Calculated properties

compound & case & theory & remark & C_Q (e²qQ/h) of ⁷¹Ga [MHz] \\
\hline
a-InGaZnO4 (low density, 4.75 g/cc) & Ga atom (bonded to 4 O; 3.60 Å from the defect) at interstitial H (charge +1; as a hydroxyl; nearest metals Ga at 2.6 Å, In at 2.8 Å, Ga at 2.9 Å, Zn at 3.0 Å and Zn at 3.4 Å) & HSE06 on r2SCAN geometries & such values missed their lab check; a learned potential made the glass; the sign means little, as η is near 1 & 15.0 \\